Calculated properties

We ran PBE0 on a neutral I vacancy (site 1 of 2) in monoclinic NbOBrI2 (C2) (30-atom supercell) and found that its calculated energy of the lowest unoccupied state relative to the highest occupied state is 1.704 eV and its total spin magnetic moment of the cell is 1 μB. We ran r²SCAN on a neutral Ge vacancy (site 9 of 11) in SnGe11Si2 (Cm) (42-atom cell) and found that its calculated energy of the lowest unoccupied state relative to the highest occupied state is 0.000 eV. When neutral antisite Te on the Ga sublattice (next to 3 Se and 1 Te) in monoclinic Ga2Se2Te (Cc) (40-atom supercell) is calculated with r²SCAN, the calculated energy of the lowest unoccupied state relative to the highest occupied state is 0.481 eV. When Si substituting for Ga in In5GaSe3S3 (P3m1) (1 in 4) is calculated with rVV10, the calculated energy of the lowest unoccupied state relative to the highest occupied state is 0.000 eV. We ran r²SCAN on a neutral Zn vacancy (site 1 of 6) in CdZn6Te7 (R3m) (42-atom cell) and found that its calculated energy of the lowest unoccupied state relative to the highest occupied state is 0.000 eV. We ran HSE on a Cr substitutional on Fe in monoclinic H4FeO2Br2 (C2/m) (on 1 of 5 sublattice sites) and found that its calculated energy of the lowest unoccupied state relative to the highest occupied state is 2.589 eV, its total spin magnetic moment of the cell is 20 μB and its largest atomic spin magnetic moment is 3.546 μB. We ran GGA-PBEsol on monoclinic ordered GaP0.625Sb0.375 (Pm) and found that its calculated energy of the lowest unoccupied state relative to the highest occupied state is 0.000 eV. When a neutral As vacancy (site 2 of 4) in orthorhombic Ga5AlAs4Sb2 (Pmm2) (24-atom supercell) is calculated with DFT-LDA, the calculated energy of the lowest unoccupied state relative to the highest occupied state is 0.000 eV. When monoclinic UPd2S4 (C2/c) is calculated with LDA+U, the calculated energy of the lowest unoccupied state relative to the highest occupied state is 0.586 eV. We ran DD-r2SCANH on a Sn substitutional on As in orthorhombic ordered GaP0.5As0.25Sb0.25 (P2221) (on 1 of 4 sublattice sites) and found that its calculated energy of the lowest unoccupied state relative to the highest occupied state is 0.000 eV. When a Mg substitutional on In (site 2 of 2) in triclinic ordered In0.25Ga0.75As0.125Sb0.875 (P1) (on 1 of 6 sublattice sites) is calculated with r²SCAN, the calculated energy of the lowest unoccupied state relative to the highest occupied state is 0.000 eV. When HgZn3Se3Te (P3m1) is calculated with AM05, the calculated energy of the lowest unoccupied state relative to the highest occupied state is 0.000 eV. We ran GGA-PBEsol on a neutral Cd vacancy in triclinic CdAl2S3Se (P1) (35-atom supercell) and found that its calculated energy of the lowest unoccupied state relative to the highest occupied state is 0.918 eV. When a Ga substitutional on Pb (site 1 of 3) in orthorhombic SrPb3Ti4O12 (Amm2) (on 1 of 6 sublattice sites) is calculated with HSE, the calculated energy of the lowest unoccupied state relative to the highest occupied state is 1.688 eV, the total spin magnetic moment of the cell is 1 μB and the largest atomic spin magnetic moment is 0.222 μB. We ran MGGAC on a neutral B interstitial defect in orthorhombic Hf2WIrO8 (Cmmm) (24-atom supercell) and found that its calculated energy of the lowest unoccupied state relative to the highest occupied state is 0.000 eV. We ran HSE on orthorhombic ordered PbSnSe1.5Te0.5 (Pmmm) and found that its calculated energy of the lowest unoccupied state relative to the highest occupied state is 0.075 eV. We ran r²SCAN on a Pb substitutional on Sn (site 3 of 3) in orthorhombic ordered Sn0.25Si0.25Ge0.5 (Pmm2) (25% Pb doping) and found that its calculated energy of the lowest unoccupied state relative to the highest occupied state is 0.000 eV. When a S substitutional on O (site 1 of 6) in monoclinic CoI2O6 (P21) (on 1 of 24 sublattice sites) is calculated with GGA-PBEsol, the calculated energy of the lowest unoccupied state relative to the highest occupied state is 0.119 eV. When a Li substitutional on Cd in B1 cadmium selenide (25% Li doping) is calculated with r²SCAN, the calculated energy of the lowest unoccupied state relative to the highest occupied state is 0.000 eV. When a neutral Pb-on-Se antisite in PbSn2S2Se (P21) (24-atom cell) is calculated with HSE, the calculated energy of the lowest unoccupied state relative to the highest occupied state is 0.000 eV. We ran r²SCAN on a Pt substitutional on Ge in chalcopyrite cadmium germanium arsenide (I-42d) (on 1 of 8 sublattice sites) and found that its calculated energy of the lowest unoccupied state relative to the highest occupied state is 0.000 eV. When a Hg substitutional on In in tetragonal LaPd6In (P4/mmm) (on 1 of 4 sublattice sites) is calculated with HSE, the calculated energy of the lowest unoccupied state relative to the highest occupied state is 0.000 eV. We ran HSE on a P substitutional on S (site 1 of 2) in monoclinic PbSnSSe (Cm) (on 1 of 9 sublattice sites) and found that its calculated energy of the lowest unoccupied state relative to the highest occupied state is 0.000 eV. We ran r²SCAN on Al substituting for Hg (site 1 of 6) in Hg8SeTe7 (Pmm2) (12.5% Al) and found that its calculated energy of the lowest unoccupied state relative to the highest occupied state is 0.000 eV. We ran HSE on a neutral N vacancy (next to 2 Al and 2 Ga) in monoclinic Ga4Al2N3P3 (P2) (24-atom supercell) and found that its calculated energy of the lowest unoccupied state relative to the highest occupied state is 0.000 eV. When HfZrSe3Te (Pm) is calculated with N12-SX, the calculated energy of the lowest unoccupied state relative to the highest occupied state is 0.055 eV. We ran GGA-PBEsol on neutral antisite Ba on the La sublattice in monoclinic BaLaAuTe3 (P21/m) (24-atom supercell) and found that its calculated energy of the lowest unoccupied state relative to the highest occupied state is 0.000 eV. We ran HSE on an In substitutional on Al in double perovskite strontium aluminum tantalate (on 1 of 4 sublattice sites) and found that its calculated energy of the lowest unoccupied state relative to the highest occupied state is 5.269 eV. We ran r²SCAN on a neutral Ge-on-P antisite in IrGeP (Pmn21) (24-atom cell) and found that its calculated energy of the lowest unoccupied state relative to the highest occupied state is 0.000 eV. We ran r2SCAN+D3(BJ)-ATM on a neutral H interstitial defect in trigonal Ga3NPAs (P3m1) (48-atom supercell) (remark: doubtful: the moment doesn't fit the electron count, so bands are partly filled on this k-mesh) and found that its calculated energy of the lowest unoccupied state relative to the highest occupied state is 0.000 eV. We ran GGA-PBEsol on orthorhombic ordered In0.5Ga0.5BP2 (Amm2) and found that its calculated energy of the lowest unoccupied state relative to the highest occupied state is 0.000 eV. We ran DD-r2SCANH on a neutral Ga interstitial in SrGa2B2O7 (Cmcm) (48-atom cell) and found that its calculated energy of the lowest unoccupied state relative to the highest occupied state is 2.982 eV, its total spin magnetic moment of the cell is 1 μB and its largest atomic spin magnetic moment is 0.280 μB.